## BaRh2Ga [R-3m]
rev-vdW-DF2 results
formation energy: -0.43 eV/atom